Calculated properties

tetragonal AgAlO2 (silver aluminate) (I-42d) by DSH → theoretical band-gap energy 3.45 eV; vs measured: AgAlO2 (β, cristobalite type): band gap = 2.95 eV
tetragonal CSe2 (carbon diselenide) (P4_2/mnm) by DD-RSH-CAM → theoretical band-gap energy 4.67 eV